Simulation summary

- reaction MoH2Cp2* → MoH2(cyclo[CCHCHCHCH])(Cp)* + H* on Mo(110) precovered with 1.1 (Cp) per nm², lateral cell area: 1.75 nm²: optB88-vdW//rev-vdW-DF2 (remark: the same calculation in rev-vdW-DF2 missed its lab check on clean surfaces' barriers) saddle-point energy with respect to the gaseous reactant -3.12 eV
- amorphous GaF₃, reaction Ga(hfac)* + 2 F* → Ga vacancy + GaF2(hfac)(g) at a top Ga atom (originally bonded to 5 F), A = 1.39 nm² per surface cell: rev-vdW-DF2//r2SCAN+rVV10 (remark: not checked against measurements; one site of one small amorphous model) desorption energy (E_des) of the etch product 2.33 eV
- CHC on Co/Si-terminated CoSi(100) in the presence of preadsorbed silicon (16.2 × 10¹⁴ atoms/cm²), lateral cell area: 1.17 nm²: r2SCAN+rVV10//rev-vdW-DF2 (remark: the same calculation in rev-vdW-DF2 missed its lab check on clean surfaces; the surface itself rearranges; the layer rearranges into a lower form than its reference; the layer is metastable; the slab's lower magnetic state isn't used) formation energy ΔEf with respect to gaseous CH₄ and H₂ 2.38 eV, change in adsorbate binding energy from the clean surface (positive = weakened, negative = strengthened) -1.13 eV
- free pair of neutral fluorine and xenon atoms, lowest state found, referenced to the free atoms: scalar-relativistic MP2 (remark: not checked against measurements) pair potential V(r) at r = 0.5 Å 953.1 eV, pair potential V(r) at r = 0.6 Å 548.0 eV, pair potential V(r) at r = 0.7 Å 336.8 eV, pair potential V(r) at r = 0.8 Å 212.3 eV, pair potential V(r) at r = 0.9 Å 131.4 eV, pair potential V(r) at r = 1 Å 80.06 eV
- gaseous VBr⁻, quartet, anion of: vanadium monobromide: PBE0-D3(BJ)//ωB97X-D3(BJ) (remark: a ground state's spin is unsure) E(sextet) − E(quartet) -0.03 eV
- densified amorphous SiO2, one HF molecule, at one cell's lowest site, centred 2.47 Å from the nearest atom of the undisturbed glass, closest contact H to O 1.57 Å: r2SCAN+rVV10 (remark: not checked against measurements; the glass is a bond-switching model) solution energy E_sol (gas-phase reference, negative = bound) -0.46 eV, solution-energy zero-point correction ΔE_ZPE 0.09 eV
- a-In-Ga-O (cation ratio In:Ga = 2:1), Ga atom (bonded to 4 O; 2.62 Å from the defect) at interstitial H (charge +1; as a hydroxyl; nearest metals In at 2.5 Å, In at 2.6 Å, Ga at 2.6 Å, In at 2.6 Å and In at 2.7 Å): HSE06 on r2SCAN geometries (remark: such values missed their lab check; a learned potential made the glass) ⁷¹Ga quadrupolar coupling constant C_Q 38.5 MHz
- clean copper (111) surface, reaction HfCp(NMe2)3 → Hf(C5H5)(NMe2)2* + NMe2* (HfCp(NMe2)3 = (cyclopentadienyl)tris(dimethylamido)hafnium) at a full inhibitor layer of methanesulfonic acid (bound by MeSO3H → CH3SO3* + ½ H2; 5.4 per nm²), less one molecule per cell,, slab cell with a surface area of 1.48 nm²: r2SCAN+rVV10 (remark: not checked against measurements; the inhibitors move aside, over an unknown barrier; the reference layer relaxed to a lower form) reaction energy to the adsorbed products, relative to the separated reactants 0.64 eV
- the gas-phase dissociation IF5 → IF4 + F: r2SCAN-D4//ωB97X-D3(BJ) (remark: not checked against measurements) bond dissociation energy (BDE) at 0 K 3.74 eV
- β-Si₃N₄(0001) slab carrying 6.0 OH and 6.0 NH surface groups per nm², reaction O-[C3H9Si]* + MoCl5 → O-MoCl4* + [C3H9Si]Cl at a full inhibitor layer of (dimethylamino)trimethylsilane (bound by SiMe3(NMe2) + H* → SiC3H9* + C2H7N; 2.0 per nm²), 1.50 nm² slab cell, gas phase at 10 Pa: transition-state theory on HSE06-D3(BJ)//r2SCAN+rVV10 (remark: not checked against measurements; from a constrained structure, not a true saddle; its electronic state is in doubt; the separated products may be too high; the slab has a lower form; with estimated vibrations) log10 of the net rate per site in s⁻¹ at 250 °C, for this reaction in the absence of competing ones -20.7, log10 of the net rate per site in s⁻¹ at 400 °C, for this reaction in the absence of competing ones -16.2, log10 of the net rate per site in s⁻¹ at 550 °C, for this reaction in the absence of competing ones -13.3
- Hf-doped Sr₄Ti₃O₁₀ (Ruddlesden-Popper phase, 1 Ti replaced per 2 formula units), stress-free, space group C2/m, the ideal Ruddlesden-Popper cell's axes a ≤ b, single domain at 0 K and fixed strain: LDA (remark: the same calculation in r2SCAN+rVV10 missed its lab check) mean static dielectric constant ε0 93.2, a-axis static dielectric constant 121, b-axis static k value 121, static dielectric constant along c 38.4
- bare RuAl(110), surface Ru atom (bonded to 6 Al and 4 Ru, and to 2 C of the adsorbate; 0.2 Å above the adsorbate-free surface's top heavy atom; one of 2 alike) beside intact adsorbed hexafluorobutadiene, coverage 1.00 per nm²: r2SCAN ΔSCF on r2SCAN+rVV10 geometries (remark: its lab check passed, but had no case like this; at best metastable, as a reacted form is lower) Ru 3d5/2 core-level shift with respect to the substrate line 0.46 eV, initial-state term of ΔEB(Ru 3d5/2) relative to the substrate line 0.35 eV, final-state term of ΔEB(Ru 3d5/2) relative to the substrate peak 0.11 eV
- Gd-doped, O-deficient tetragonal Hf₀.₅Zr₀.₅O₂ (P42/nmc) with Gd on 6.25% of cation sites and compensating vacancies on 1.56% of O sites, stress-free, Hf₁₅Zr₁₅Gd₂O₆₃ SQS supercell, one configuration: LDA (remark: the same calculation in r2SCAN+rVV10 missed its lab check) energy difference from the polar Pca2_1 phase, E − E(Pca2_1) -0.8 meV per formula unit
- amorphous In-Zn oxide (In:Zn = 1:5), interstitial H (charge 0; as H on metal; nearest metals Zn at 1.7 Å, Zn at 1.7 Å, Zn at 2.6 Å, Zn at 2.8 Å and Zn at 2.9 Å): LAK on r2SCAN geometries (remark: not checked against measurements; a learned potential made the glass; this form is never the stable one in HSE06) rms EPR linewidth ΔB_rms (whole pattern, In, Ga and H hyperfine structure) 12.7 mT, rms EPR linewidth ΔB_rms (whole pattern, In, Ga and H hyperfine structure, top-contributing nucleus left out) 4.3 mT, unpaired-spin participation ratio relative to the cell size (about 150 atoms) 0.063
- gas-phase EI fragmentation pathway POF₂ + e⁻ → POF + F⁺ + 2e⁻: CCSD(T)//ωB97X-D3(BJ) (remark: not checked against measurements) 0 K thermochemical threshold energy 20.49 eV
- SiI₂ on the Si/Ti-terminated C54 TiSi₂(131) surface (a < b < c setting): r2SCAN+rVV10//rev-vdW-DF2 (remark: the same calculation in rev-vdW-DF2 missed its lab check; some starts fell apart, so it may be short-lived) E_ads (negative if bound) -3.36 eV, formation energy taking HI(g), SiH₄(g) and H₂(g) as reference states -3.18 eV
- clean Ru(0001) versus OH/NH-terminated β-Si₃N₄(0001) (6.0 and 6.0 nm⁻², respectively), initial uptake of bis(ethylcyclopentadienyl)ruthenium after the inhibitor butanal (100 Pa; a layer with a one-molecule gap in each cell wherever it stays), precursor partial pressure 10 Pa: transition-state theory on rev-vdW-DF2//r2SCAN+rVV10 (no better than guessing on published processes) (remark: this method missed its lab check on sticking probabilities; first steps on ideal surfaces, not a film's selectivity; the slab has a lower form; this approach missed its lab check on selectivity; uptake on Ru(0001) may be too high) lg of the uptake rate on Ru(0001) relative to that on hydroxylated Si₃N₄, at 150 °C 22.0, lg of the uptake rate on Ru(0001) relative to that on hydroxylated Si₃N₄, at 250 °C 17.1, lg of the uptake rate on Ru(0001) relative to that on hydroxylated Si₃N₄, at 350 °C 13.4
- Ir (space group #225), point defect Heᵢ, lowest-energy site, He coordinated by 4 Ir: r2SCAN QTAIM atomic charge q(He) -0.09 e, He Bader volume 2.8 Å^3
- SiF-covered Si-terminated CoSi₂(111), lateral cell area: 1.12 nm²: rev-vdW-DF2 (remark: not checked against measurements; the surface itself rearranges; at best metastable in rev-vdW-DF2) average formation energy per adsorbate at a coverage of 13.5 nm⁻², relative to gas-phase HF, SiH₄ and H₂ -1.11 eV
- surface reaction Mo(NH₃)F(ads) → Mo(NH₂)F(ads) + H(ads) on the Mo/N-terminated (001) plane of β-Mo₂N: harmonic transition-state theory on RPBE//rev-vdW-DF2 log10(k1/s⁻¹), forward step, T = 200 °C 4.6, log10(k1/s⁻¹), forward step, T = 300 °C 5.8, log10(k1/s⁻¹), forward step, T = 400 °C 6.7, log10(k_rev/s⁻¹) at 300 °C, per site at unit coverages -1.9
- the gas-phase ion-pair formation e⁻ + MnOCl2 → MnOCl⁺ (rearranged) + Cl⁻ + e⁻: CCSD(T)//ωB97X-D3(BJ) (remark: not checked against measurements; some of this molecule's thresholds have a large triples correction; spin-contaminated; a ground state's spin is unsure) 0 K thermochemical threshold energy 9.39 eV
- wurtzite ZnO (space group P63mc), vacancy of Zn next to interstitial H, charge -1, Cs symmetry: HSE06 at r2SCAN's lattice (remark: further local modes may be missing) d(H–O) at the defect 0.977 Å, H···O distance from the defect H atom to the nearest acceptor it points toward 2.555 Å
- clean TiN(100) surface, reaction [C5H7O2]* + WCl5 → Cl* + [C5H7O2]WCl4* at a full inhibitor layer of acetylacetone (enol) (bound by Hacac → C5H7O2* + ½ H2; 3.4 per nm²), 1.78 nm² slab cell, gas phase at 10 Pa: transition-state theory on r2SCAN+rVV10 (remark: not checked against measurements; each molecule is taken to wait as the bound ion; the adsorbed precursor is ionized, so this holds only at about one per cell; with estimated vibrations) Arrhenius activation energy of the reaction from the adsorbed state at 400 °C 2.05 eV, log10 of the attempt frequency for reaction from the adsorbed state in s⁻¹ at 400 °C 10.6, log10(k/s⁻¹) from the adsorbed state at 400 °C -4.7, log10 of the forward rate per site in s⁻¹ at 400 °C, ignoring the reverse reaction -5.4
- single copper adatom on cobalt (0001) subjected to 3% in-plane biaxial compression: r2SCAN+rVV10 (remark: this method missed its lab check on metal adatoms) Ead, free-atom reference (negative for exothermic adsorption) -3.351 eV